Within HSEsol, tetragonal Ca2ScTaO6 (No. 123) is found to have a computed bandgap of 4.41 eV.
Within LDA, SbRh3 (Pm-3m) (-1.2% biaxial strain in the (001) plane) is found to have a computed bandgap of 0.00 eV.
Within TASK, cubic double perovskite strontium aluminum niobate (+3% uniaxial strain parallel to [111]) is found to have a computed bandgap of 3.82 eV.
hexagonal Zr3RuPd2Al3 (No. 189) was studied in LDA, where its computed bandgap equals 0.00 eV.
Within SCAN, tetragonal Ti2Cd (No. 139) (fixed Ti2Zn cell) is found to have a computed bandgap of 0.00 eV.
orthorhombic VWTi2Si4 (No. 25) was studied in r²SCAN, where its computed bandgap equals 0.00 eV.
Within HSE06, cubic Li4AuCl3 (No. 221) is found to have a computed bandgap of 4.21 eV.
Within HSE06, rhombohedral LuZn3InO6 (No. 160) is found to have a computed bandgap of 2.73 eV.